Calculated properties

1. InCl (I4/mmm): DFT (LDA) electron band mass 0.40 m_e
2. Sn3PtS8 (P-3m1): DFT (LDA) electron band mass 0.49 m_e